{"formula": "Ruddlesden-Popper Sr3Mo2O7", "sg": "I4/mmm", "xc": "r2SCAN", "ΔHf [eV atom⁻¹]": -2.70}
{"formula": "Cu₂SnSe₂S", "sg": "Cmc2₁", "xc": "r2SCAN", "ΔHf [eV atom⁻¹]": -0.35}